DFT results

formula  symmetry  case  functional  E_vac − E_CBM [eV]
CuCo(PO4)2(010) surface  P21/m  outermost layer O, subsurface O and CuCoP2O4, from the bulk band edges  DFT-r2SCAN  7.97